DFT results

Formula	Symmetry	Case	Theory	Remark	Result
SrZnIn	C2/m	-	SOGGA	-	density of states within about 0.2 eV of the Fermi level 0.521 states/eV per atom
Al2GaPt3Zr3	Amm2, No. 38	-	WC	doubtful: it includes the strain energy of another functional's geometry	formation energy -1.04 eV per atom
Al7As2Bi3Sb2	R3m, No. 160	-	PET-MAD-S 1.6 (machine-learned potential)	without LO-TO splitting	highest zone-center phonon 352 cm⁻¹
AgGa3La2Pd3Pt	Cm, No. 8	-3% biaxial strain in the (001) plane	PBEsol	-	density of states within about 0.4 eV of the Fermi level 0.471 states/eV per atom; energy relative to the unstrained cell 10.63 meV/atom; mean in-plane stress, positive in tension -3.594 GPa